Calculated properties

## S diffusion along the Cu(111)/O-terminated α-quartz SiO2(0001) coincidence interface, 4:1 coincidence cell, rotation angle 0°, SiO2 strained by 2.8% and 2.8%
DFT (PBEsol) results
remark: the same calculation in r2SCAN missed its lab check; an idealized interface
segregation energy relative to the most stable site in bulk Cu (negative = favourable): -1.21 eV

## gas-phase ligand exchange MoCp(CO)2(NO) + Al(CH3)3 → Mo(CH3)(CO)2(NO) + Al(CH3)2Cp
PW6B95-D3(BJ)//ωB97X-D3(BJ) results
remark: not checked against measurements
reaction enthalpy ΔHr (298 K): 224.7 kJ/mol